Simulation summary

Crystal, Space group, Method, Result
Y5Co19P12, P-62m, DFT (r2SCAN), photon-energy span of the hyperbolic band 0.00 eV; C* (CIE L*C*h) 4; CIE L* 77; CIELAB a* 0.00; CIELAB yellow-blue coordinate b* 4; lowest plasma energy ħω_p over all polarisations 0.78 eV
Zr3SiC, Cmcm, DFT (r2SCAN), photon-energy span of the hyperbolic band 0.00 eV; C* (CIE L*C*h) 2; CIE L* 72; CIELAB a* -1; CIELAB yellow-blue coordinate b* 1; lowest plasma energy ħω_p over all polarisations 2.95 eV
Sr2AgIn3, P3m1, DFT (r2SCAN), photon-energy span of the hyperbolic band 0.00 eV; C* (CIE L*C*h) 8; CIE L* 84; CIELAB a* -4; CIELAB yellow-blue coordinate b* 7; lowest plasma energy ħω_p over all polarisations 3.59 eV
HgPb2Sb2, R-3m, r²SCAN+rVV10, photon-energy span of the hyperbolic band 0.00 eV; C* (CIE L*C*h) 0.0; CIE L* 92; CIELAB a* 0.00; CIELAB yellow-blue coordinate b* 0.0; lowest plasma energy ħω_p over all polarisations 8.03 eV
LaAg4Si2, Cmmm, DFT (r2SCAN), photon-energy span of the hyperbolic band 0.00 eV; C* (CIE L*C*h) 2; CIE L* 77; CIELAB a* 0.00; CIELAB yellow-blue coordinate b* 2; lowest plasma energy ħω_p over all polarisations 4.60 eV
MnFeB2, Amm2, DFT (r2SCAN), photon-energy span of the hyperbolic band 0.00 eV; C* (CIE L*C*h) 2; CIE L* 77; CIELAB a* 1; CIELAB yellow-blue coordinate b* 2; lowest plasma energy ħω_p over all polarisations 4.66 eV
Zr2Zn, I4/mmm, DFT (r2SCAN), photon-energy span of the hyperbolic band 0.00 eV; C* (CIE L*C*h) 1; CIE L* 79; CIELAB a* 1; CIELAB yellow-blue coordinate b* 0.0; lowest plasma energy ħω_p over all polarisations 3.63 eV
AlB2-type TaB2, P6/mmm, DFT (r2SCAN), photon-energy span of the hyperbolic band 0.00 eV; C* (CIE L*C*h) 1; CIE L* 86; CIELAB a* 1; CIELAB yellow-blue coordinate b* 0.0; second-largest principal plasma energy ħω_p as a fraction of the largest 0.96
Ta4AlC3, P63/mmc, DFT (r2SCAN), photon-energy span of the hyperbolic band 0.00 eV; C* (CIE L*C*h) 5; CIE L* 81; CIELAB a* -3; CIELAB yellow-blue coordinate b* 4; lowest plasma energy ħω_p over all polarisations 3.00 eV
ZrNi4Zn, F-43m, DFT (r2SCAN), photon-energy span of the hyperbolic band 0.00 eV; C* (CIE L*C*h) 9; CIE L* 79; CIELAB a* 7; CIELAB yellow-blue coordinate b* 5.9; lowest plasma energy ħω_p over all polarisations 2.99 eV
HfMnGe, P-62m, DFT (r2SCAN), photon-energy span of the hyperbolic band 0.00 eV; C* (CIE L*C*h) 8; CIE L* 76; CIELAB a* -4; CIELAB yellow-blue coordinate b* 7; lowest plasma energy ħω_p over all polarisations 1.72 eV
Sc3IrZn2, Cmmm, DFT (r2SCAN), photon-energy span of the hyperbolic band 0.00 eV; C* (CIE L*C*h) 5; CIE L* 74; CIELAB a* 3; CIELAB yellow-blue coordinate b* 3; lowest plasma energy ħω_p over all polarisations 3.36 eV
Mn4Co5Ga, P4/mmm, DFT (r2SCAN), photon-energy span of the hyperbolic band 0.00 eV; C* (CIE L*C*h) 6; CIE L* 74; CIELAB a* 0.00; CIELAB yellow-blue coordinate b* -6; lowest plasma energy ħω_p over all polarisations 0.34 eV
WC-type ZrSe, -, DFT (r2SCAN), photon-energy span of the hyperbolic band 0.00 eV; C* (CIE L*C*h) 2; CIE L* 74; CIELAB a* 1; CIELAB yellow-blue coordinate b* 2; solar absorptance of a flat surface 53 %
Sc3Ni2Ga9, Immm, DFT (r2SCAN), photon-energy span of the hyperbolic band 0.00 eV; C* (CIE L*C*h) 2; CIE L* 80; CIELAB a* 0.00; CIELAB yellow-blue coordinate b* 2; lowest plasma energy ħω_p over all polarisations 2.48 eV
TaNbW, Fmm2, DFT (r2SCAN), photon-energy span of the hyperbolic band 0.00 eV; C* (CIE L*C*h) 2; CIE L* 78.6; CIELAB a* 1; CIELAB yellow-blue coordinate b* 2; lowest plasma energy ħω_p over all polarisations 7.25 eV
Hf3AlO, Cmcm, DFT (r2SCAN), photon-energy span of the hyperbolic band 0.00 eV; C* (CIE L*C*h) 2; CIE L* 74.9; CIELAB a* -1; CIELAB yellow-blue coordinate b* 2; lowest plasma energy ħω_p over all polarisations 2.34 eV
ZrZn, Pm-3m, DFT (r2SCAN), photon-energy span of the hyperbolic band 0.00 eV; C* (CIE L*C*h) 6; CIE L* 80.5; CIELAB a* -3; CIELAB yellow-blue coordinate b* 5; lowest plasma energy ħω_p over all polarisations 2.04 eV
G-phase Hf6Ni16Ge7, -, DFT (r2SCAN), photon-energy span of the hyperbolic band 0.00 eV; C* (CIE L*C*h) 6; CIE L* 78.8; CIELAB a* 0.00; CIELAB yellow-blue coordinate b* 6; lowest plasma energy ħω_p over all polarisations 2.20 eV
Ta3Te2, I4/mmm, DFT (r2SCAN), photon-energy span of the hyperbolic band 0.28 eV; C* (CIE L*C*h) 3; CIE L* 75; CIELAB a* 0.00; CIELAB yellow-blue coordinate b* 3; lowest plasma energy ħω_p over all polarisations 1.83 eV
La2CuBi4, P-4m2, DFT (r2SCAN), photon-energy span of the hyperbolic band 0.21 eV; C* (CIE L*C*h) 2; CIE L* 70.7; CIELAB a* 0.00; CIELAB yellow-blue coordinate b* -2; lowest plasma energy ħω_p over all polarisations 1.82 eV
AgMg3Se4, I-42m, r²SCAN+rVV10, photon-energy span of the hyperbolic band 0.22 eV; C* (CIE L*C*h) 12; CIE L* 36; CIELAB a* 0.00; CIELAB yellow-blue coordinate b* -12; lowest plasma energy ħω_p over all polarisations 0.98 eV
LaBiSb, P4/nmm, r²SCAN+rVV10, photon-energy span of the hyperbolic band 0.00 eV; C* (CIE L*C*h) 4; CIE L* 78; CIELAB a* -3; CIELAB yellow-blue coordinate b* 3; lowest plasma energy ħω_p over all polarisations 4.34 eV
Cs4Au7Sn2, R-3m, DFT (r2SCAN), photon-energy span of the hyperbolic band 0.00 eV; C* (CIE L*C*h) 12.9; CIE L* 66; CIELAB a* -3; CIELAB yellow-blue coordinate b* -13; lowest plasma energy ħω_p over all polarisations 1.95 eV
CuAl2-type FeSn2, -, DFT (r2SCAN), photon-energy span of the hyperbolic band 0.00 eV; C* (CIE L*C*h) 3; CIE L* 83.8; CIELAB a* 1; CIELAB yellow-blue coordinate b* -3; lowest plasma energy ħω_p over all polarisations 2.57 eV
Hf2ZnN, Cmcm, DFT (r2SCAN), photon-energy span of the hyperbolic band 0.00 eV; C* (CIE L*C*h) 3; CIE L* 78; CIELAB a* -1; CIELAB yellow-blue coordinate b* 3; lowest plasma energy ħω_p over all polarisations 2.76 eV
La3AlC3, Pnma, DFT (r2SCAN), photon-energy span of the hyperbolic band 0.00 eV; C* (CIE L*C*h) 1; CIE L* 72; CIELAB a* 0.00; CIELAB yellow-blue coordinate b* 1; solar absorptance of a flat surface 56 %
MoNi8, I4/mmm, r²SCAN+rVV10, photon-energy span of the hyperbolic band 0.00 eV; C* (CIE L*C*h) 2; CIE L* 88; CIELAB a* 0.00; CIELAB yellow-blue coordinate b* 2; lowest plasma energy ħω_p over all polarisations 3.72 eV
hexagonal Sc3In, P63/mmc, DFT (r2SCAN), photon-energy span of the hyperbolic band 0.00 eV; C* (CIE L*C*h) 7; CIE L* 74.9; CIELAB a* 2; CIELAB yellow-blue coordinate b* 7; lowest plasma energy ħω_p over all polarisations 2.29 eV
V6O13, C2/m, DFT (r2SCAN), photon-energy span of the hyperbolic band 0.37 eV; C* (CIE L*C*h) 9; CIE L* 48; CIELAB a* 8; CIELAB yellow-blue coordinate b* -6; lowest plasma energy ħω_p over all polarisations 0.27 eV
Cu2Sn, P4/nmm, DFT (r2SCAN), photon-energy span of the hyperbolic band 0.00 eV; C* (CIE L*C*h) 5; CIE L* 83; CIELAB a* 4; CIELAB yellow-blue coordinate b* -3; lowest plasma energy ħω_p over all polarisations 7.41 eV
Fe3Co7, P4/mmm, DFT (r2SCAN), photon-energy span of the hyperbolic band 0.00 eV; C* (CIE L*C*h) 4; CIE L* 76; CIELAB a* 2; CIELAB yellow-blue coordinate b* -3; lowest plasma energy ħω_p over all polarisations 6.72 eV